DFT results

crystal, symmetry, case, theory, remark, result
crystalline germanium (Fd-3m) with 6.8×10²⁰ cm⁻³ of bismuth impurities occupying 1.56% of the lattice sites, -, "periodic dopants in the neutral charge state, undoped r2SCAN lattice vectors, spin-orbit effects omitted, bottom of the conduction band taken at L", LAK on r²SCAN geometries, not checked against measurements, number of free electrons per dopant atom 1
Sn-doped monoclinic ZrO2 (P21/c) with 6.25% of cation sites doped and uncompensated O vacancies on 3.12% of O sites, -, "unstressed, disorder represented by a single Zr30Sn2O62 quasirandom cell", r²SCAN+rVV10, -, "mean Sn charge state from Bader partitioning, positive for electron loss 1.48 e; mean Zr charge state from Bader partitioning, positive for electron loss 2.67 e; mean O charge state from Bader partitioning, positive for electron loss -1.34 e"
sinoite (Si2N2O), -, "Sb_{Si}, charge 0, spin 1/2, about C1 symmetry, nucleus: O with 1 Si at 1.64 Å and 1 Sb at 1.98 Å, 1.98 Å from the atom with the most spin", r²SCAN on HSE06 geometries, -, eQV_zz/h at the ¹⁷O nucleus 4.17 MHz; Voronoi spin population of the atom 0.220 electrons
lone nickel atom on a free-standing one-layer InSe membrane with one missing Se atom in the top face, -, -, HSE06+rVV10 on r²SCAN+rVV10 geometries, not checked against measurements, trans-sheet penetration energy barrier measured from the deepest adsorption or binding site 2.23 eV
"wurtzite AlN with Sc on 33.3% of the cation sites, with the dopants filling adjacent basal planes in turn", -, "stress-free, Al32Sc16N48 cell, uniform polarization reversal through the layered hexagonal structure", DFT (r2SCAN), the same calculation in r2SCAN+rVV10 missed its lab check; real films switch at far lower fields, "intrinsic coercive field from max. dE/dP along the path, forward switching 18.1 MV/cm; intrinsic coercive field from the maximum slope of the switching path, backward 18.7 MV/cm"
subsurface F_i in NiSi2(111) (Si termination), -, "F in its lowest-energy position at 2.58–5.16 Å depth, 2.0 atoms nm⁻²", rev-vdW-DF2, this method missed its lab check on pure metals, solution energy E_sol of F relative to HF(g) − ½ H2(g) (E_sol < 0 exothermic) 2.00 eV; relative energy vs. surface F 3.52 eV
amorphous SiO2 with 4.1 OH per nm², -, "reaction O-H* + HfCp2Cl2 → O-Hf(C5H5)2Cl* + HCl (HfCp2Cl2 = dichlorobis(cyclopentadienyl)hafnium) at a full inhibitor layer of bis(dimethylamino)dimethylsilane (bound by SiMe2(NMe2)2 + H* → SiC4H12N* + C2H7N; 2.1 per nm²), 1.45 nm² cell, gas at 10 Pa", transition-state theory on ωB97M-V//r²SCAN+rVV10, not checked against measurements; an unconfirmed saddle; one patch of a glass that a learned potential made; the slab has a lower form; with estimated vibrations, Arrhenius activation energy referenced to the adsorbed state at 250 °C 1.49 eV; log10 of the forward rate constant from the adsorbed state (s⁻¹) at 250 °C -3.7; log10(k_rev/s⁻¹) at 250 °C 11.2; log10 of the reaction probability per surface collision at 250 °C -12.9
wurtzite AlN(0001) thin-film capacitor with its top and bottom Pd(111) electrodes shorted together, -, "film thickness 8 cation planes, face-centered cubic palladium strained in-plane to match the film, atomically sharp interfaces, single-domain state", TASK on r²SCAN+rVV10 geometries, the same calculation in HSE06 missed its lab check, electron injection barrier at the electrode from which the polarization points away 4.53 eV; electron Schottky barrier height with polarization pointing toward the interface 4.10 eV; hole barrier height for polarization directed away from the interface 1.47 eV; p-type SBH (polarization into the interface) 1.90 eV
reaction Ta(N(CH3)2)4(NH2)* + H* → Ta(N(CH3)2)3(NH2)* + HN(CH3)2* on N-terminated ε-TaN(10-11), -, -, r²SCAN+rVV10//rev-vdW-DF2, the same calculation in rev-vdW-DF2 missed its lab check; a much lower path may exist, activation energy E_a (reference: reactants adsorbed separately) 3.04 eV
"2×1-reconstructed Si0.5Ge0.5(100) surface, one H per dimer atom", -, "etch step H2O2(g) → H2O (near the surface, with no covalent bond to it) + O (on the site's own Ge and its neighbour Si), with the surface's Ge-Si (the named bond) parted (the first reaction of H2O2 near the Ge-Si dimer bond of (*Si)2(*SiH)GeH), starting geometry around one Si atom: Si-H bond of 1.49 Å, Si-Ge bonds of 2.38, 2.39 and 2.44 Å, in a cell of 1.22 nm²", transition-state theory on r²SCAN+rVV10, this method missed its lab check on barriers; another bond may react more easily; one random arrangement of the alloy, "log10 of the pseudo-first-order rate constant in s⁻¹ per free site, from the gas at 1 Torr and 25 °C -5.0; log10 of the pseudo-first-order rate constant in s⁻¹ per free site, from the gas at 1 Torr and 250 °C -1.8; log10 of the pseudo-first-order rate constant in s⁻¹ per free site, from the gas at 1 Torr and 600 °C 0.1; log10 of the kinetic constant in s⁻¹ for the adsorbed molecule passing over the barrier at 25 °C 1.0; log10 of the kinetic constant in s⁻¹ for the adsorbed molecule passing over the barrier at 250 °C 5.7; log10 of the kinetic constant in s⁻¹ for the adsorbed molecule passing over the barrier at 600 °C 8.1"
a free-standing (101) film of 6 cation layers cut from tetragonal (P42/nmc) ZrO2, -, "indexed on a 3.6 × 3.6 × 5.2 Å cell, bare, doped with 2 Y for Zr and 1 O vacancy per 45 Å² cell, dopants in the outermost cation layer", LDA on r²SCAN+rVV10 geometries, not checked against measurements, "dopant solution energy (bixbyite Y2O3 consumed, monoclinic ZrO2 formed) -0.640 eV per Y; vacuum-level offset of the doped film minus that of the undoped film (dopant-side face relative to the opposite face) -0.49 eV"
β-Si3N4, -, "As_{Si}, charge state -2, total spin 1/2, approximate point group C1", hybrid DFT (HSE06), this charge is never the stable one, total arsenic spin population 0.57 electrons; total nitrogen spin population 0.34 electrons; total silicon spin population 0.09 electrons
bare W(110), -, "reaction C2H5O* + H2O → EtOH + OH* at a full inhibitor layer of ethanol (bound by EtOH → C2H5O* + ½ H2; 6.7 per nm²), 1.48 nm² cell", RPBE//r²SCAN+rVV10, r2SCAN+rVV10 missed its lab check on layers' densities and losses; the gaseous product is hardly bound there, E(adsorbed products) − E(separated reactants) 0.21 eV
"Si(100)-p(2×2) (clean, buckled dimers)", -, "O atom (in C4H10AlO; bonded to C and Al, and to Si of the surface) of reacted AlMe2(OiPr) (split into C4H10AlO (on Si) and CH3 (on Si)), surface coverage 0.85 nm⁻²", HSE06 ΔSCF on r²SCAN+rVV10 geometries, not checked against measurements; other products may be lower, "chemical shift ΔE_b of the O 1s photoelectron line, taking O attached to C and Al in gas-phase AlMe₂(OiPr) as zero 1.39 eV"
pair of neutral B and S atoms in vacuum, -, "lowest electronic state found, positive when S carries the partial positive charge", scalar-relativistic r²SCAN, -, dipole moment μ at an interatomic distance of 0.3 Å -2.74 D; dipole moment μ at an interatomic distance of 0.35 Å -2.42 D; dipole moment μ at an interatomic distance of 0.4 Å -2.17 D; dipole moment μ at an interatomic distance of 0.45 Å -1.93 D; dipole moment μ at an interatomic distance of 0.5 Å -1.71 D; dipole moment μ at an interatomic distance of 0.6 Å -1.36 D
rutile SnO2, P42/mnm, "vacancy of Sn, charge -4, atom: O with 2 Sn at 1.92 to 1.95 Å, 2.2 Å from the defect", PBEsol ΔSCF on r²SCAN geometries, such values missed their lab check, O 1s core-electron binding energy shift (ΔCEBE) relative to the pristine lattice -2.77 eV
CuAl, "C2/m, #12", "randomly placed Cu atoms on Al sites, c = 6.0/100 per lattice site, or 12% relative to Al sites only", DFT (PBEsol), -, typical Al–Al NN distance 2.85 angstrom; typical nearest-neighbor distance from Al to Cu 2.44 angstrom; typical Cu–Cu NN distance 2.51 angstrom
reaction [Ga(H2O)6]³⁺ + C2H3N4⁻ ⇌ [Ga(C2H4N4)(OH)(H2O)4]²⁺ + H2O in aqueous solution, -, "ligand, in any protonation state: 3-amino-1,2,4-triazole", DLPNO-CCSD(T)/CBS//B3LYP-D4 plus ωB97M-V/SMD solvation with no outer waters, the same calculation in ωB97M-V/SMD missed its lab check; the method's mean absolute error on like measurements is 9.5 log units, log stability constant (log₁₀ K) at 25 °C 23.6
zinc-blende SiC, -, "Au_{C}, charge state +3, free-carrier scattering neglected, defect concentration 1 × 10²⁰ cm⁻³", PBEsol (partly with r²SCAN force constants) + T-matrix and Boltzmann transport, "the same calculation in r2SCAN missed its lab check on dopants that give free carriers; from a small supercell, whose images affect the defect strongly", κ_lat at 300 K with the defects modeled as pure mass disorder 153 W m-1 K-1
gas-phase dissociation SiMe3(NHSiMe3) → SiMe3 + NHSiMe3, -, -, ωB97M-V//ωB97X-D3(BJ), not checked against measurements, BDE(0 K) 5.03 eV
reaction Cu(hfac)2* → Cu(hfac)* + hfac* on Al-terminated θ-CuAl2(001) precovered with 2.7 CH3 per nm², -, "1.83 nm² cell, hfac: hexafluoroacetylacetonate", RPBE//rev-vdW-DF2, the saddle has no imaginary mode on a rigid slab; the surface itself rearranges, "E_TS relative to the gas-phase reactant -2.48 eV; ΔΔE_TS (covered − clean, each vs. gas phase) 0.51 eV"
CCHCHCHCHO* → CCHCHCHCO* + H* on Ni(111), -, -, optB88-vdW//rev-vdW-DF2, the same calculation in rev-vdW-DF2 missed its lab check, E_a from the adsorbed reactant 0.71 eV
"InGaZnO4 (amorphous, low density, 4.75 g/cm³)", -, "Ga atom (bonded to 4 O at 1.83 to 1.88 Å), undefected host, quenched structure no. 4", LAK on r²SCAN geometries, such values missed their lab check; a learned potential made the glass, C_Q(⁷¹Ga) 15.5 MHz
YMgGa, P-62m, r2SCAN structure, DFT (r2SCAN), -, "a-axis ρ₀λ figure of merit in the constant-mean-free-path approximation 175 ×10⁻¹⁶ Ω m²; (ρ₀λ)_c, constant mean free path 58.2 ×10⁻¹⁶ Ω m²; resistivity scaling figure of merit ρλ (constant-λ approximation, from orientation-averaged σ) 105 ×10⁻¹⁶ Ω m²"